## H-elimination step cyclo[C(CHCH₂)CHCHCHCHCH]* → cyclo[C(CHCH)CHCHCHCHCH]* + H* on an Ru(10-15) slab
harmonic transition-state theory on RPBE//rev-vdW-DF2 results
log10 k_f(200 °C) in s⁻¹: 4.8
log10 k_f(300 °C) in s⁻¹: 6.1
log10 k_f(400 °C) in s⁻¹: 7.1
common logarithm of the rate constant of the back reaction in s⁻¹ per site, at 300 °C and unit coverages: 6.4
log10 of the reactive sticking probability at 300 °C: 0.0

## wurtzite GaN, substitutional Rh on the Ga site, net spin 2 μB at charge 0 and 3 μB at charge -1
r²SCAN results
remark: such barriers missed their lab check, and real ones can be far lower
electron capture barrier E_b (classical, CCD, initial charge state q = 0): 0.01 eV
electron capture barrier from Marcus theory (initial charge state 0): 0.01 eV
activation barrier for capture of a hole at charge -1, Marcus model: 0.52 eV

## Σ81 (778)[1-10] symmetric tilt grain boundary in bcc W
GGA-PBEsol results
remark: not checked against measurements
work of separation, W_sep: 5.42 J/m²

## the reaction TiCl3* → TiCl2* + Cl* on Si-terminated TiSi(210) (axes b < c < a)
RPBE//rev-vdW-DF2 results
energy barrier for the surface reaction from the adsorbed initial state: 0.68 eV

## fcc Ni, vacancy
RPBE results
remark: this method missed its lab check
relaxation volume: -3.8 Å³
biaxial strain coefficient of the formation energy, (111) plane, tensile strain positive: 61 meV/%
formation energy change per unit tensile strain under [100] uniaxial stress: 12 meV/%

## Al₂O₃/SiO₂/Si(001) stack, interface 3, the second interface of SiO2 with Al2O3
HISS results
remark: one small model of the interface; the same calculation in HSE06 missed its lab check
VB offset (positive when the VBM of a-SiO₂ lies above that of a-Al₂O₃): -0.51 eV
conduction band offset (CBO) of amorphous Al₂O₃ relative to amorphous SiO₂, positive if the Al₂O₃ CBM is higher: -1.53 eV

## gaseous BMeCl, name: chloro(methyl)boron
binary-encounter-Bethe (BEB) theory on Hartree-Fock orbitals with an ωB97M-V threshold results
remark: not checked against measurements
maximum total electron-impact ionization cross section: 8.02 Å²
energy of the electron-impact ionisation cross-section maximum: 70 eV

## SiO2 on 4H-SiC(11-20), Si dangling bond (backed by three C) with added F (charge +2; at the interface; nearest its centre are F at 0.8 Å, Si at 0.8 Å and C at 2.2 Å) in a stack
PBEsol on HSE06 geometries results
remark: atoms' shifts narrowly missed their lab check; one small model of the interface; includes a wider rearrangement of the stack
defect-induced initial-state Si 2p binding-energy shift for one atom 3.1 Å from the defect center (higher-valued of 2 site types at that distance): 1.63 eV
defect-induced O 1s core-level binding-energy shift without final-state effects, for an individual atom 3.1 Å from the defect centre: 0.66 eV
defect-induced C 1s core-level binding-energy shift without final-state effects, for an individual atom 3.3 Å from the defect centre: 1.45 eV
defect-induced Si 2p core-level binding energy shift (initial-state approximation, single atom at 3.3 Å from the defect centre, lower-valued of 2 groups there): 0.69 eV
defect-induced initial-state Si 2p binding-energy shift for one atom 3.3 Å from the defect center (higher-valued of 2 site types at that distance): 1.19 eV
defect-induced O 1s core-level binding-energy shift without final-state effects, for an individual atom 3.3 Å from the defect centre: 1.19 eV

## an O vacancy with added 2 H near the interface of amorphous HfO2 on amorphous InGaZn4O7, 1.8 Å into the amorphous HfO2 from interface 1
r²SCAN results
remark: one site in one model; the defect moves or rebonds away from this site; a lower structure may be missing; the passivant doesn't stay bonded at the defect; not checked against measurements
energy of reaction for passivation, atoms referenced to H₂ molecules, Fermi energy at midgap of a-InGaZn₄O₇ (negative = exothermic): -2.28 eV

## amorphous SiO2 with 4.1 OH per nm², reaction O-H* + (O)2Zr(NMe2)2* → (O)3Zr(NMe2)* + HNMe2 (later ligand exchange; following O-H* + Zr(NMe2)4 → O-Zr(NMe2)3* + HNMe2 and then O-H* + O-Zr(NMe2)3* → (O)2Zr(NMe2)2* + HNMe2; the grafted Zr is bonded to two O of the surface), 1.45 nm² cell
HSE06-D3(BJ)//r²SCAN+rVV10 results
remark: not checked against measurements; may be largely strain; one patch of a glass that a learned potential made
ΔE to the non-interacting products (reaction energy): 0.30 eV
reaction energy ΔE before by-product desorption, products adsorbed: -0.69 eV
energy cost of desorbing the gaseous product from the surface: 0.99 eV

## HfN in Fm-3m, randomly placed S atoms on N sites, 12.0 per 100 lattice sites, or 24% of the N sites, atoms at rest, averaged over directions
PBEsol + Kubo-Greenwood results
remark: not checked against measurements
residual resistivity ρ_0: 45.3 micro-ohm cm
residual electrical resistivity normalized by defect concentration: 3.8 μΩ cm per % of sites

## InGaZnO₄ in No. 10, F interstitial adjacent to a F interstitial, Ga and Zn ordered in rows, charge -1, spin 1/2, about Cs symmetry, nucleus: In with 6 O at 2.14 to 2.24 Å, 3.12 Å from the atom with the most spin
HSE results
remark: this charge is never the stable one; the isotropic part lacks core polarization
smallest-magnitude principal component of the indium-115 hyperfine interaction: -16.2 MHz
A(¹¹⁵In) principal value (second largest in magnitude): -17.3 MHz
largest-magnitude principal component of the indium-115 hyperfine interaction: -18.6 MHz

## amorphous In-Ga-Zn oxide (In:Ga:Zn = 4:1:1), In atom (with a share of the trapped electrons; neighbours O at 2.12, 2.16, 2.21 and 2.24 Å; nearest metal Ga at 2.77 Å; 2.04 Å from the defect) at an O vacancy (charge 0; the missing O was bonded to 2 In, 1 Ga and 1 Zn; nearest metals Ga at 1.3 Å, In at 2.0 Å, In at 2.4 Å, Zn at 2.5 Å and In at 3.5 Å)
LAK on r²SCAN geometries results
remark: such values missed their lab check, which had only other elements; a learned potential made the glass
quadrupole coupling constant C_Q of ¹¹⁵In: 329 MHz
asymmetry parameter of the nuclear quadrupole interaction: 0.59

## layer-doped Pca21 ZrO₂ (La cation fraction 6.25%, adjacent cation planes parallel to the ab plane filled in succession, charge compensated by vacancies on 1.56% of the O sublattice), stress-free, Zr30La2O63 cell, single domain, axis 1 the long one and 3 along the polarization as counted from fluorite
r²SCAN+rVV10 results
remark: not checked against measurements
d33: -3.6 pm/V
d31: -1.4 pm/V
d32: -5.1 pm/V
d15: -3.3 pm/V
d24: 8.6 pm/V
effective piezoelectric coefficient d33,f of a clamped film along c: -5.56 pm/V

## bare Pt(111) slab, one impact of a neutral 4 eV Xe atom, incident at 45° from the normal, on a line that passes 1.84 Å from Pt at the top and 1.91 Å from Pt at the top, slab at 0 K, depths below the host's highest atom, negative above it
r²SCAN molecular dynamics results
remark: one trajectory, not a mean
projectile kinetic energy at 142.7 fs: 2.34 eV
projectile kinetic energy at 172.7 fs: 2.23 eV
projectile kinetic energy at 244.7 fs: 2.58 eV
projectile kinetic energy at 316.7 fs: 2.63 eV
projectile kinetic energy at 388.7 fs: 2.59 eV
projectile kinetic energy at 460.7 fs: 2.55 eV

## H-covered Si(001)-2×1 with unrebonded SB steps, reaction Si2H6(g) + H* → Si2H5* + H2(g) (exchange with a surface group; the molecule's Si atom gives one of its own H atoms to the leaving group, and takes the surface's) at a surface Si atom at a step's edge, 4.73 nm² cell
rev-vdW-DF2//r²SCAN+rVV10 results
remark: not checked against measurements
reactant adsorption energy (negative if bound): -0.32 eV
reaction energy from separated reactants to separated products: -0.17 eV
reaction energy ΔE, separated reactants → adsorbed products (before desorption): -0.21 eV
energy cost of desorbing the gaseous product from the surface: 0.04 eV

## Σ17 (410)[001] symmetric tilt grain boundary in fluorite CoSi2
r²SCAN results
remark: a lower structure may exist
nearest-neighbour Co–Co spacing (minimum): 2.55 Å
shortest Co–Si interatomic distance: 2.21 Å
nearest-neighbour Si–Si spacing (minimum): 2.36 Å

## amorphous oxide with a metal composition of In:Ga:Zn = 4:2:3, O atom (bonded to 1 In and 3 Zn; 3.72 Å from the defect) at interstitial H (charge -1; as H on metal; nearest metals In at 1.8 Å, Zn at 2.3 Å, In at 2.8 Å, Zn at 3.0 Å and Zn at 3.1 Å)
r²SCAN results
remark: not checked against measurements; a learned potential made the glass; usually not the lowest form at this charge; without the cell's charged background, about 0.2 eV higher per unit of positive charge; with the core hole its sign may differ
O 1s XPS binding energy shift (initial-state approximation) referenced to the mean of all O sites in the defect-free film: 0.19 eV
O 1s binding energy shift in the initial-state approximation, relative to the same atom without the defect: 0.03 eV

## gas-phase dissociative ionization e⁻ + SnH3Et → SnH2Et⁺ + H + 2 e⁻
B2GP-PLYP-D3(BJ)//ωB97X-D3(BJ) results
remark: not checked against measurements
0 K thermochemical threshold energy: 10.09 eV

## rutile SnO₂, substitutional N on the O site, neutral, 1 unpaired electron
r²SCAN results
on-site force constant of N along the softest direction: 5.7 eV/Å²
intermediate principal value of the onsite force-constant tensor Φ_ii of the nitrogen atom: 16.2 eV/Å²
maximum principal value of the onsite force-constant tensor Φ_ii of the nitrogen atom: 26.2 eV/Å²

## hydroxylated monoclinic ZrO2(-111), with 4.5 bridging OH per nm², reaction Hf(NO3)4 → Hf(NO3)3* + NO3*, 1.33 nm² cell
r²SCAN+rVV10 results
net Bader charge of the reacting Zr atom at the TS: 2.70 e
net Bader charge of the reacting Hf atom at the TS: 2.71 e

## ZnO in P63mc, Hg on Zn's site at the prismatic stacking fault on (11-20), with a shift of 1/2[1-101], charge 0
r²SCAN results
remark: not checked against measurements
segregation energy at the site closest to the fault plane (negative = bound): -0.379 eV

## monoclinic-phase HfO₂(001) capacitor with Ti₃AlC(001) electrodes, Al atom (bonded to 1 O at 1.83 Å and 8 Ti at 2.67 to 3.16 Å; bonded to the added O; 4.1 Å into the electrode from the electrode's outer plane) at interstitial O (4.1 Å into the electrode from the electrode's outer plane) in a stack
r²SCAN results
remark: one small model of the interface; the stack's own moments are left out
Al Bader charge (ground state): -0.50 e

## B substituted for one Ta atom 3.7 Å beneath the N-terminated (10-11) surface of ε-TaN, B relaxes off the site
RPBE on rescaled rev-vdW-DF2 geometries results
remark: the same calculation in rev-vdW-DF2 missed its lab check on pure metals
energy change on replacing one tantalum atom with boron drawn from gaseous BH₃ less 3/2 H₂, the removed atom going to solid tantalum: 3.35 eV